{"formula": "Bi₂ZnO₄", "sg": "Cmmm, orthorhombic", "xc": "optB86b-vdW", "net magnetic moment μ [μB per atom]": 0.00}